Calculated properties

| Compound | System | Theory | Remark | Result |
|---|---|---|---|---|
| TiI2 adsorbed on Si-terminated C54-TiSi2(111) | - | rev-vdW-DF2 | - | total net Bader charge summed over the adsorbate atoms 0.30 e; Δφ on adsorption at 1.36 nm² per adsorbate 0.33 eV; maximum harmonic vibrational wavenumber of the adsorbate 267 cm^-1 |
| bare Ir(111) slab | O atom (bonded to H and O) of intact adsorbed H2O2, adsorption density 0.98 nm⁻² | RPBE ΔSCF on r2SCAN+rVV10 geometries | not checked against measurements; at best metastable, as a reacted form is lower | O 1s core-electron binding energy shift (ΔCEBE) relative to O bonded to H and O in the free H2O2 molecule, corrected by adding the adsorbate-free surface's work function -3.88 eV |
| amorphous SiO2 surface with an OH density of 4.1 nm⁻² | reaction Ru(tmm)(CO)3 → Ru(tmm)(CO)2* + CO (Ru(tmm)(CO)3 = tricarbonyl(trimethylenemethane)ruthenium) at a full inhibitor layer of (tert-butyl)(dimethylamino)dimethylsilane (bound by SiMe2(tBu)(NMe2) + H* → SiC6H15* + C2H7N; 2.1 per nm²), less one molecule per cell,, 1.45 nm² supercell, gas pressure 10 Pa | transition-state theory on ωB97M-V//r2SCAN+rVV10 | not checked against measurements; one patch of a glass that a learned potential made; the slab has a lower form; with estimated vibrations | log10 of the net turnover frequency in s⁻¹ at 150 °C, neglecting competing reactions -12.7; log10 of the net turnover frequency in s⁻¹ at 250 °C, neglecting competing reactions -10.6; log10 of the net turnover frequency in s⁻¹ at 350 °C, neglecting competing reactions -9.2 |
| H-covered Ge(111) | reaction Si3H8(g) + H* → SiH3* + Si2H6(g) (exchange with a surface group; the two bonds swap partners) at a surface Ge atom, 1.25 nm² surface cell | transition-state theory on HSE06-D3(BJ)//r2SCAN+rVV10 | not checked against measurements | log10 of the gas-surface reaction rate in s⁻¹ per free site at a reactant gas pressure of 1 Torr and 300 °C -12.9; log10 of the gas-surface reaction rate in s⁻¹ per free site at a reactant gas pressure of 1 Torr and 400 °C -10.7; log10 of the gas-surface reaction rate in s⁻¹ per free site at a reactant gas pressure of 1 Torr and 500 °C -9.1; log₁₀ of the first-order rate constant for reaction from the adsorbed state, in s⁻¹, at 300 °C -5.5; log₁₀ of the first-order rate constant for reaction from the adsorbed state, in s⁻¹, at 400 °C -2.8; log₁₀ of the first-order rate constant for reaction from the adsorbed state, in s⁻¹, at 500 °C -0.8 |
| bare Mo(110) | ordered monolayer of the carboxylic acid C11H5F17O2 (R-COOH → RCOO* + ½ H2, R = 1H,1H,2H,2H-perfluorodecyl) | rev-vdW-DF2 | this kind of calculation missed its lab check; at one density or more, a carboxylate has bent over, and binds through its carbon too | SAM packing density with the lowest energy per adsorbate (2.38 vs 2.86 vs 3.58) 2.38 molecules/nm² |
| wurtzite AlN with Gd on 16.7% of the cation sites | (0001) film at 0% biaxial strain, one quasi-random Al40Gd8N48 cell | r2SCAN | not checked against measurements | unit-cell parameter a 3.232 Å; c-axis lattice constant 5.114 Å |
| the gas-phase dissociative electron attachment e⁻ + Sn(OH)(dmap) → Sn(dmap) + OH⁻ | dmap: 1-dimethylamino-2-propoxo | B2GP-PLYP-D3(BJ)//ωB97X-D3(BJ) | not checked against measurements | Eth (thermochemical, 0 K) 2.40 eV |
| a-InGaZnO4 (cooling rate 270 K/ps) | O atom (bonded to 1 In and 2 Ga; 3.64 Å from the defect) at interstitial H (charge -1; as a hydroxyl; nearest metals Ga at 2.2 Å, Ga at 2.3 Å, Ga at 2.6 Å, Zn at 2.7 Å and Ga at 2.8 Å) | r2SCAN | such values missed their lab check; a learned potential made the glass; metals trap two of the electrons, and in HSE06 such forms are almost never as stable as charge +1; includes a lasting rearrangement of the glass | NQCC C_Q for ¹⁷O 5.29 MHz; asymmetry parameter of the nuclear quadrupole interaction 0.32 |